Within optPBE-vdW, a neutral Li interstitial in Al6N2P3As [Cm] (36-atom cell, from the pure elements) (remark: doubtful: it includes the strain energy of another functional's geometry) is found to have a formation energy of 0.61 eV.

tetragonal MoCr8 [I4/mmm, no. 139] was studied in GGA-PBEsol, where its lowest optical phonon at the zone centre (negative if imaginary) equals 164.4 cm⁻¹.

Within GGA-PBEsol, a (0001) slab of hexagonal PtCu3 [P63/mmc, no. 194] (8.4 Å film) is found to have a density of states within about 0.2 eV of the Fermi level of 0.397 states/eV per atom.

Within r²SCAN, a (0 1 0) slab of orthorhombic La2STe2 [Cmc21, no. 36] (8.8 Å film) is found to have a surface energy of 0.74 J/m².

orthorhombic Nb4Ni [Fmmm, no. 69] was studied in GGA-PBEsol, where its volume equals 16.0 Å³ per atom.

A (1 0 0) slab of tetragonal NbMo4 [I4/m, no. 87] (3.5 Å film) was studied in SCAN+rVV10 (remark: doubtful: it includes the strain energy of another functional's geometry), where its surface energy equals 3.28 J/m².

Within GGA-PBEsol, V substituting for Cu in Cu3AsS4 [P-43m] (1 in 12) is found to have a substitution energy of -1.28 eV.

Within r²SCAN+rVV10, a (11-20) slab of trigonal BaAlSnH [P3m1, no. 156] (11.4 Å film) (remark: doubtful: it includes the strain energy of another functional's geometry) is found to have a surface energy of 0.91 J/m².

V_Cu^{0} in cubic SrCuTiH6 [F-43m, no. 216] (36-atom cell) was studied in GGA-PBEsol, where its density of states within about 0.4 eV of the Fermi level equals 0.590 states/eV per atom, its spin polarisation near the Fermi level equals 64.57 %, its net spin moment of the cell equals 3.255 μB and its largest spin moment on one atom equals 0.630 μB.

Within LDA (VWN), a slab cut parallel to the (110) plane of Hf3RhCu2 (about 9 Å thick ({110} on the underlying cubic axes)) is found to have a density of states within about 0.2 eV of the Fermi level of 0.895 states/eV per atom.

Within HSE, rhombohedral KLiTlSb [R3m, no. 160] is found to have a calculated smallest direct gap of 1.271 eV.

Within GGA-PBEsol, a (1 0 0) slab of tetragonal Ca4BiTe2Br [I4/mmm, no. 139] (12.5 Å film) is found to have an ionization energy of 4.13 eV.

V_Al^{0} in hexagonal Y3MnAl3Ge2 [P-62m, no. 189] (27-atom cell, from the pure elements) was studied in HSE (remark: not the ground state; doubtful: it includes the strain energy of another functional's geometry), where its formation energy equals 1.56 eV.

In experiments on BaF2 (Fm-3m), the surface energy is 0.28 J/m² (experimental). Within LDA (VWN), a (1 1 0) slab of fluorite-type BaF2 (6.5 Å film) (remark: doubtful: it includes the strain energy of another functional's geometry) is found to have a surface energy of 0.56 J/m².

Within HSE, a (10-10) slab of hexagonal Co3Ni3Cu [P63/m, no. 176] (11.3 Å film) is found to have a calculated band gap of 0.00 eV.

Nb6CuAs2 [P-62m] was studied in MACE-MPA-0 (machine-learned potential) (remark: doubtful: the cell is unstable against strain in DFT), where its elastic constant C44 equals 66.47 GPa, its Poisson's ratio (Hill average) equals 0.364, its longitudinal speed of sound in a polycrystal equals 5.329 km/s, its transverse speed of sound in a polycrystal equals 2.466 km/s and its elastic Debye temperature equals 324.8 K.

A (0 1 0) slab of orthorhombic Ba3Sr2Pd [Immm, no. 71] (9.3 Å film) was studied in r²SCAN, where its density of states within about 0.2 eV of the Fermi level equals 1.077 states/eV per atom.

Within HISS, a slab cut parallel to the (311) plane of IrSn2 (about 8 Å thick, with Ge for the outermost Sn) is found to have a work function of 4.81 eV.

Within HSE, Zn_Ga (next to 4 P) in monoclinic In5Ga2P5As2 [Cm, no. 8] (1 in 6) is found to have a calculated widest gap near the Fermi level of 1.094 eV and a calculated gap between filled and empty levels of 0.000 eV.

Within r²SCAN, a (0 0 1) slab of tetragonal HfTiN2 [I41/amd, no. 141] (6.5 Å film) is found to have a density of states within about 0.2 eV of the Fermi level of 0.433 states/eV per atom.

A (0 1 0) slab of orthorhombic Cu2AsSe2S [Cmc21, no. 36] (7.3 Å film) was studied in PET-OMat-S (machine-learned potential), where its surface energy equals 0.09 J/m².

Within GGA-PBEsol, C_i^{0} in tetragonal FeRh2S4 [I41/amd, no. 141] (28-atom cell, from the pure elements) is found to have a formation energy of 2.40 eV.

A (11-20) slab of rhombohedral Al5P3AsSb [R3m, no. 160] (4.0 Å film) was studied in GGA-PBEsol, where its calculated smallest direct gap equals 1.907 eV.

Ag3AuSn4Sb4 [P-43m] was studied in optB88-vdW, where its formation energy equals 0.11 eV per atom.

Within HSE, hexagonal Fe6BGe2 [P-62m, no. 189] is found to have a magnetic moment of 1.62 μB per atom.

V_Pd^{0} (next to 2 In, 2 La and 8 Pd) in tetragonal LaPd6In [P4/mmm, no. 123] (32-atom cell) was studied in GGA-PBEsol, where its calculated gap between filled and empty levels equals 0.000 eV.

Within r²SCAN, Ti_Hg in beta-HgS (1 in 27) (remark: doubtful: the moment doesn't fit the electron count, so bands are partly filled on this k-mesh) is found to have a net spin moment of the cell of 0.750 μB and a largest spin moment on one atom of 0.560 μB.

Within r²SCAN+D3(BJ), orthorhombic Ba3Au4 [Immm, no. 71] is found to have a density of states within about 0.2 eV of the Fermi level of 0.592 states/eV per atom.

Within DFT-LDA, NbVO5 [P4/nmm] is found to have a hole mass (harmonic mean over directions) of 2.097 m_e.

Within GFN1-xTB (tight binding), V_S^{0} (site 6 of 7) in monoclinic NbW3S7Se [Cm, no. 8] (24-atom cell) is found to have a density of states within about 0.4 eV of the Fermi level of 0.198 states/eV per atom.

Within HSE, Hf_i^{0} in tetragonal Li2CaHfF8 [I-4, no. 82] (24-atom cell, from the pure elements) is found to have a formation energy of 5.77 eV.

W_La in T′-La2CuO4 (1 in 10) was studied in GGA-PBEsol, where its substitution energy equals 4.19 eV.